First-principles data

compound	case	theory	remark	log10 of the uptake rate on Mo(110) over that on hydroxylated cristobalite (250 °C)	log10 of the uptake rate on Mo(110) over that on hydroxylated cristobalite (550 °C)
bare Mo(110) versus α-cristobalite SiO2(101) with 4.9 single silanols per nm²	initial uptake of MoCl5 after the inhibitor aniline (100 Pa; a full layer wherever it stays), precursor at 10 Pa	transition-state theory on optB88-vdW//r2SCAN+rVV10 (no better than guessing on published processes)	r2SCAN+rVV10 missed its lab check on sticking probabilities; first steps on ideal surfaces, not a film's selectivity; this approach missed its lab check on selectivity; uptake on hydroxylated cristobalite may be too high	0.0	-1.9